According to r2SCAN, a neutral Cd vacancy in Mg30CdZnO32 [P4/mmm] (Cd-rich) has a ΔEf of 3.16 eV.
At the r2SCAN+U level, a neutral V_O center in K2NiF4-type La₂NiO₄ (4c position, (x, y, z) = (0, 0.5, 0), oxygen-rich environment) (remark: Another defect let the crystal relax to a form that is 4 meV per atom lower, so the crystal is unstable at 0 K, and these numbers are for the undistorted form) shows a total moment difference (final − initial) of 0.0 μ_B.